Co$_{2}$PdAu$_{5}$Ni$_{6}$ (space group C2) was studied in DFT-HSE06 (remark: doubtful: it includes the strain energy of another functional's geometry), where its E$_{form}$ equals -0.07 eV per atom.
monoclinic LaTaO4 (space group P21/c) was studied in mBEEF (remark: doubtful: it includes the strain energy of another functional's geometry), where its E$_{form}$ equals -3.51 eV per atom.
Within DFT-HSE06, Rb2Al2Se3S (space group P1) is found to have an E$_{form}$ of -1.33 eV per atom.
Within vdW-DF-cx, Sc$_{2}$Co$_{4}$MgZn (space group Amm2) (remark: doubtful: it includes the strain energy of another functional's geometry) is found to have an E$_{form}$ of -0.17 eV per atom.
BaPdCuSi (space group R3m) was studied in MS1 (remark: doubtful: it includes the strain energy of another functional's geometry), where its E$_{form}$ equals -0.44 eV per atom.
Sc$_{6}$Co$_{3}$As$_{2}$P (space group C2) was studied in DFT-r2SCAN, where its E$_{form}$ equals -0.88 eV per atom.
Within PET-MAD-S 1.6 (machine-learned potential), Ga$_{2}$Al$_{4}$P$_{3}$Sb$_{3}$ (space group P$\bar{4}$m2) is found to have an E$_{form}$ of -0.38 eV per atom.
trigonal Na2ThF6 (space group No. 162) was studied in r²SCAN-L (remark: doubtful: it includes the strain energy of another functional's geometry), where its E$_{form}$ equals -3.65 eV per atom.